Calculated properties

rhombohedral Ti$_{2}$InSnC in R3m by r2SCAN meta-GGA => net moment 0.00 μB/atom
monoclinic (NH$_{4}$)$_{8}$(BrO$_{4}$)(IO$_{4}$)$_{7}$ in C2 by HSE06+D3 => volume 11.1 Å³/atom
hexagonal Zr$_{2}$Mo$_{3}$C$_{5}$(20$\bar{2}$3) surface in P$\bar{6}$m2 by DFT-LDA => surface energy 3.08 J/m2
tetragonal W$_{3}$P in I$\bar{4}$2m by r2SCAN meta-GGA => bulk modulus 309 GPa
orthorhombic ScB$_{3}$C$_{3}$ in Pmm2 by r2SCAN meta-GGA => energy of formation -0.26 eV/atom
cubic Tl$_{2}$Ti$_{2}$O$_{7}$ in Fd$\bar{3}$m by HSE06 hybrid DFT => theoretical band gap 0.67 eV
tetragonal ScAu$_{2}$ in I4/mmm by r2SCAN meta-GGA => shear modulus 52 GPa
monoclinic LiPtAsS$_{2}$(001) surface in P2$_{1}$, against: InP by band alignment in G0W0 (on r2SCAN's bands) (remark: about 0.8 eV less on a face of like energy) => ionisation energy by G0W0 6.68 eV, electron affinity by G0W0 4.12 eV, barrier for holes from InP by G0W0 at the most stable face 0.69 eV